At the r2SCAN+rVV10 level, vacancy-ordered double perovskite WCs2Cl6 shows a shear modulus of 6 GPa and a Young's modulus of 17 GPa.
According to r2SCAN, on the structure from HSEsol, of the electrons alone, at long wavelengths, SnIn2MgAs4 (space group #121) has a refractive index in r2SCAN of 3.270 and a birefringence in r2SCAN of 0.053.
At the Boltzmann equation in the hybrid HSE06, with Sn's mass set to 72.6 level, ordered ZnSn0.5Ge0.5P2 (space group #82) (temperature: 300, grain: 20, mass of: Sn, mass: 72.6) shows a share of the lattice thermal conductivity that is tunnelling between modes at 300 K by the Boltzmann equation in HSE06, with one element's mass changed of 0.36 %, a share of the heat-carrying phonons' scattering that is by four-phonon collisions at 300 K by the Boltzmann equation in HSE06, with one element's mass changed of 9.2 %, a free path beyond which half of the heat is carried at 300 K by the Boltzmann equation in HSE06, with one element's mass changed of 486.9 nm, a lattice thermal conductivity along a at 300 K by the Boltzmann equation in HSE06, with one element's mass changed of 35.00 W/(m K), a lattice thermal conductivity along b at 300 K by the Boltzmann equation in HSE06, with one element's mass changed of 35.00 W/(m K) and a lattice thermal conductivity along c at 300 K by the Boltzmann equation in HSE06, with one element's mass changed of 35.04 W/(m K).
According to r2SCAN with independent particles and HSEsol's gap, at 589 nm, Cu3TaTe3S (space group R3m) (gap: own, wavelength: 589, thickness: 500) has a refractive index at 589 nm, if that lies below the direct gap of 3.298 and a birefringence at 589 nm, if that lies below the direct gap of 0.195.
According to r²SCAN, pyrochlore V2Dy2O7 has a bulk modulus of 216 GPa.
At the r²SCAN level, Sc4SeS4 (space group #12) shows a density of 3.52 g/cm³, an energy above competing phases of 43 meV/atom, a cohesive energy of 5.51 eV/atom and a states at Fermi level of 0.44 per eV per atom.
At the r²SCAN level, InSc2S (space group #166) shows a root-mean-square Fermi velocity of 4.72 10⁵ m/s, a plasma frequency along a of 3.99 eV, a plasma frequency along b of 3.99 eV and a plasma frequency along c of 3.02 eV.
According to optB86b-vdW, HgSbP (space group #156) has a density of 7.93 g/cm³, an energy above competing phases of 109 meV/atom and a states at Fermi level of 0.27 per eV per atom.